Computed values

At the DFT (PBEsol) level, the (10-10) ZnPd5 surface [P-62m, No. 189] (12.3 Å slab) shows a workfunction of 4.8 eV.
According to r2SCAN meta-GGA, the (001) surface of SrLaAu3 [Cmcm] (4.6 Å film) has a workfunction of 3.5 eV.